Formula & Space group & System & Method & Remark & Result & lab value \\
\hline
Zr2Ti2Cr3N7 & R3m & - & PBEsol & - & density of states within about 0.4 eV of the Fermi level 0.428 states/eV per atom; spin polarisation near the Fermi level 11.78 %; largest spin moment on one atom 2.150 μB & - \\
NiPd$_5$ & P4/mmm & (110) surface plane, slab thickness = 5.8 Å & HSE06 & - & density of states within about 0.2 eV of the Fermi level 0.296 states/eV per atom; spin polarisation near the Fermi level -33.20 %; largest spin moment on one atom 1.513 μB & - \\
Cu$_3$Ag$_2$Pt & R3m & - & EAM (force field) & - & bulk modulus 134 GPa & - \\
Pt$_5$Co & P$\bar{6}$2m & Au incorporated on the Pt sublattice (next to 2 Co and 10 Pt), sublattice concentration 1/30 & PBEsol & doubtful & net spin moment of the cell 23.41 μB & - \\
Al$_6$AsN$_5$ & P31m & - & LDA & doubtful: it includes the strain energy of another functional's geometry & energy of mixing from AlN and AlAs in the P63mc structure 163.2 meV/atom & - \\
MoTiN & P4/nmm & (100) surface plane, slab thickness = 6.1 Å & r2SCAN & - & work function 3.45 eV & - \\
ScGa2N3 & Cmc21 & - & HSE06 & - & lattice constant a 3.287 Å; lattice constant b 17.32 Å; lattice constant c 5.168 Å; density 5.112 g/cm³; mean distance to the nearest neighbour 1.972 Å; shortest distance between two atoms 1.951 Å & - \\
Mo$_5$Nb$_2$Ti & I4/mmm & - & r²SCAN+SOC & - & density of states within about 0.4 eV of the Fermi level 0.781 states/eV per atom & - \\
SnAg$_4$Au & P$\bar{1}$ & - & PET-MAD-S 1.6 (machine-learned potential) & - & volume 18.5 Å³ per atom & - \\
TiZr$_2$GeO$_8$ & Imm2 & - & HSE06 & - & formation energy -2.93 eV per atom & - \\
gamma-magnesium orthogermanate & - & Se incorporated on the O sublattice, sublattice concentration 1/32 & LDA & - & computed widest gap near the Fermi level 1.707 eV; computed gap between filled and empty levels 1.707 eV & Mg2GeO4 (spinel, Fd-3m): optical gap = 5.1 eV (film, spectroscopic ellipsometry) \\
Al$_2$PAs & P$\bar{4}$m2 & Si incorporated on the As sublattice, sublattice concentration 1/8 & PBEsol & - & computed widest gap near the Fermi level 0.883 eV; computed gap between filled and empty levels 0.000 eV & - \\
AlGaTe$_2$ & P$\bar{6}$m2 & Si incorporated on the Ga sublattice, sublattice concentration 1/8 & r²SCAN+D3(BJ) & - & lattice constant a 4.078 Å; lattice constant c 17.06 Å; mean distance from the doped site to its 4 nearest neighbours 2.562 Å; change in volume per atom -0.359 % & - \\
CsBaIrH6 & F-43m & (110) surface, 11.7 Å film & HSE06 & - & distance between the film's outermost nuclei 10.93 Å; shortest distance between two atoms 1.660 Å & - \\
AuNi$_4$Sc & F$\bar{4}$3m & - & PBEsol & - & volume 12.7 Å³ per atom & - \\
Ir2InGa & P4/mmm & - & r2SCAN & - & density of states within about 0.4 eV of the Fermi level 0.304 states/eV per atom & - \\